First-principles data

Eu2Ta2O7 (Cmcm) was studied in DFT (r2SCAN), where its net spin magnetic moment including spin–orbit interaction equals 13.71 μB per formula unit. Co2GeMg2 (P4/mbm) was studied in DFT (r2SCAN), where its magnetic moment equals 0.00 μB per atom. Within DFT (r2SCAN), Mg2PdPt3Si4 (P-4m2) is found to have a reflectivity for light of wavelength 450 nm of 53 %, a reflectivity for light of wavelength 550 nm of 56 %, a reflectivity for light of wavelength 633 nm of 56 % and a reflectivity for light of wavelength 650 nm of 55 %. Within r2SCAN+rVV10, Ag4SbTe4 (C2/m) is found to have a formation energy of -0.01 eV/atom. BaBi2Ta2O9 (I4/mmm) was studied in DFT (r2SCAN), where its formation energy equals -2.56 eV/atom. Within r2SCAN with spin–orbit coupling, CeCl8Cs2 (C2/m) is found to have a valence-band spin-splitting energy of 0.00 meV, an α (VB spin splitting) of 0.00 eV Å, a conduction-band spin splitting of 0.00 meV and a spin-splitting coefficient α for conduction electrons of 0.00 eV Å. CuGa2ITe3 (Cm) was studied in r2SCAN+rVV10, where its energy above the hull (EAH) equals 23 meV atom⁻¹, its atomization energy per atom equals 3.11 eV/atom, its ρ equals 5.59 g/cm3 and its heat of formation with spin-orbit effects included equals -0.361 eV/atom. CoIr9Mn2 (P4/mmm) was studied in DFT (r2SCAN), where its Co quadrupolar coupling constant CQ (absolute value) equals 14.4 MHz and its highest Co NQR frequency equals 3.08 MHz. Within r2SCAN+U, Mg2MoO4 (P4122) is found to have an average volume of magnesium atoms by Bader partitioning of 4.9 Å³, an average volume of molybdenum atoms by Bader partitioning of 10.5 Å³ and an average volume of oxygen atoms by Bader partitioning of 14.6 Å³. Sc2AgAu (P4/mmm) was studied in DFT (r2SCAN), where its ⟨q_Bader⟩(Sc) equals 1.61 e, its ⟨q_Bader⟩(Ag) equals -1.44 e and its ⟨q_Bader⟩(Au) equals -1.78 e. Within DFT (r2SCAN), Cr2F2OSe2Sr2 (I4/mmm) is found to have an electric field gradient (EFG) Vzz at selenium nuclei of -0.94 ×10²¹ V/m², an EFG asymmetry parameter η at the Se site of 0.00, an electric field gradient (EFG) Vzz at fluorine nuclei of 0.74 ×10²¹ V/m² and an EFG asymmetry parameter η at the F site of 0.00. Within r2SCAN+rVV10, P2TeY4 (R-3m) is found to have a formation energy of -1.54 eV/atom. Within DFT (r2SCAN), Ag2In8Ga3 (Cmmm) is found to have a real relative permittivity (n² − k²) at 633 nm of -34 and an ε″(633 nm) of 22. C15H9NO3 (P-1) was studied in r2SCAN+rVV10, where its energy above the hull (EAH) equals 245 meV atom⁻¹, its atomization energy per atom equals 5.51 eV/atom and its ρ equals 1.62 g/cm3. Within r2SCAN+U+rVV10, Br5MgMnRb (C2/c) is found to have a largest sphere-integrated spin magnetisation of 4.43 Bohr magnetons. Br8CaNa2Pu (P2/m) was studied in r2SCAN+U, where its unsigned on-site spin magnetic moment (Pu, w/ SOC) equals 3.84 Bohr magnetons and its net spin magnetic moment including spin–orbit interaction equals 3.88 μB per formula unit.